Simulation summary

EuAgSn3 in I4mm, No. 107
functional: HSE
density of states within about 0.2 eV of the Fermi level: 0.264 states/eV per atom
spin polarisation near the Fermi level: 6.45 %
largest spin moment on one atom: 7.041 μB

MoVTe4 in P-6m2
functional: rVV10
largest spin moment on one atom: 1.013 μB

MnRuNiAl in F-43m, No. 216, uniaxial strain ε = +1.5% along [001]
functional: r²SCAN
remark: without LO-TO splitting
top optical phonon: 323 cm⁻¹

CaLuGaSi in Amm2, No. 38, at the lattice parameters of CaLaGaSi
functional: HSE
remark: doubtful
mean Fermi velocity: 3.308 10⁵ m/s

AlN in P42/mnm, +1% biaxial strain in the (110) plane
functional: r²SCAN
lattice constant a: 5.294 Å
lattice constant c: 3.129 Å
density: 3.105 g/cm³
mean distance to the nearest neighbour: 1.873 Å
shortest distance from N to its first shell of neighbours: 1.869 Å
longest distance from N to its first shell of neighbours: 1.919 Å
lab value: unstrained AlN (P63mc): density 3.255 g/cm³

Cs2PbF6 in P-3m1, No. 164
functional: PET-MAD-S 1.6 (machine-learned potential)
volume: 19.9 Å³ per atom

CaGe in Cmcm, No. 63, (001) plane strained biaxially by +3%
functional: HSE
remark: doubtful
mean Fermi velocity: 4.088 10⁵ m/s

ordered MgSe0.5Te0.5 in I-42d, No. 122, (100) plane strained biaxially by -1.5%
functional: r²SCAN
volume: 29.4 Å³ per atom

ZrV5N6 in P-3m1, No. 164
functional: PET-OMAD-S (machine-learned potential)
bulk modulus: 292 GPa

Cu3Si4 in I4/mmm, No. 139
functional: GGA-PBEsol
energy of formation: 0.22 eV per atom

Mo3AsP2 in R32, No. 155
functional: r²SCAN
density of states within about 0.4 eV of the Fermi level: 0.413 states/eV per atom
shear modulus (Hill average): 132.8 GPa
Young's modulus (Hill average): 330.9 GPa
highest zone-centre vibration of the computed cell: 382.8 cm⁻¹
energy of mixing from MoP and MoAs in the P-6m2 structure: 19.16 meV/atom
Poisson's ratio (Hill average): 0.246

C54 titanium digermanide, (100) plane strained biaxially by +2%
functional: HSE
density of states within about 0.2 eV of the Fermi level: 0.301 states/eV per atom
energy relative to the unstrained cell: 11.78 meV/atom
mean in-plane stress, positive in tension: 5.588 GPa